First-principles data

compound  symmetry  system  functional  remark  result
calcium zinc oxysulfide (CaZnOS)  P6$_3$mc  point defect V$_\text{Ca}$  r2SCAN with HSE06 band edges  -  zero-phonon line for electron capture in charge state -1 2.73 eV; lattice reorganization energy λ (e⁻ capture, initial q = -1) 0.71 eV; mean phonon energy of the q → q − 1 electron-capture transition with q = -1 37 meV; lower bound to the Huang-Rhys S factor for electron capture at a centre in charge state -1 19.2; classical barrier for electron capture by multiphonon emission at a center of charge -1 1.43 eV; luminescence band maximum for radiative capture of an electron by the defect with charge -1 2.01 eV
xenotime terbium phosphate  -  point defect Cl$_\text{O}$  r2SCAN with HSE06 band edges  -  zero-phonon energy for hole capture at a centre of charge -1 4.12 eV; lattice relaxation energy for hole capture by the -1 charge state 1.84 eV; mean energy of the phonons coupled to hole capture by a centre of charge -1 73 meV; lower bound on the Huang–Rhys factor S for hole capture in charge state -1 25.3; classical hole capture barrier (q = -1) 0.71 eV; peak emission energy E$_{em}$ for hole capture at charge -1 (if radiative) 2.29 eV
Ba$_3$Bi$_2$(PO$_4$)$_4$  C2/c  point defect K$_\text{Ba}$, 8f site, fractional coordinates 0.22, 0.06, 0.77  r2SCAN with HSE06 band edges  further charges may be stable  zero-phonon line for electron capture in charge state 0 4.00 eV; lattice reorganization energy λ (e⁻ capture, initial q = 0) 1.34 eV; mean phonon energy of the q → q − 1 electron-capture transition with q = 0 71 meV; classical barrier for electron capture by multiphonon emission at a center of charge 0 1.33 eV; luminescence band maximum for radiative capture of an electron by the defect with charge 0 2.67 eV; emission FWHM at 300 K for electron capture in charge state 0 0.77 eV
ordered Mg$_{0.5}$Cd$_{0.25}$Zn$_{0.25}$Se  I-42m  point defect V$_\text{Cd}$  r2SCAN+rVV10 with HSE06 band edges  -  zero-phonon line for electron capture in charge state -1 1.09 eV; lattice reorganization energy λ (e⁻ capture, initial q = -1) 0.49 eV; mean phonon energy of the q → q − 1 electron-capture transition with q = -1 25 meV; lower bound to the Huang-Rhys S factor for electron capture at a centre in charge state -1 19.4; classical barrier for electron capture by multiphonon emission at a center of charge -1 0.18 eV; luminescence band maximum for radiative capture of an electron by the defect with charge -1 0.60 eV